tetragonal Pd₃Pb₃Bi₄(001) slab (I4/m) / r²SCAN+rVV10 / E_surf: 0.70 J/m^2
Na3LiMo6Se8 (P-1) / r2SCAN / formation energy: -0.87 eV atom⁻¹